DFT results

- rocksalt ScAs (space group No. 225), (001) biaxial strain, ε_∥ = +2%, ε_⊥ = 0: PW91 density of states within about 0.2 eV of the Fermi energy 0.135 states/eV per atom
- LiCu₂Al (space group No. 225): LDA (VWN) density of states within about 0.2 eV of the Fermi energy 0.271 states/eV per atom, average band velocity magnitude at E_F 11.10 10⁵ m/s
- Mo2TaWN2 (space group P4mm): revPBE density of states within about 0.2 eV of the Fermi energy 0.370 states/eV per atom
- B2 CuPd (space group No. 221): r2SCAN meta-GGA density of states within about 0.2 eV of the Fermi energy 0.569 states/eV per atom, average band velocity magnitude at E_F 4.347 10⁵ m/s, VRH shear modulus G 50.59 GPa, modulus of elasticity (Hill average) 138.3 GPa, stiffness matrix element C11 196.8 GPa, stiffness matrix element C12 161.6 GPa